DFT results

## Cu5Al2 intermetallic [Cccm]
r2SCAN results
interband ε2 (0.5 eV): 63
interband ε2 (0.75 eV): 28
interband ε2 (1 eV): 17
interband ε2 (1.25 eV): 9.5
interband ε2 (1.5 eV): 8.0
interband ε2 (2 eV): 8.4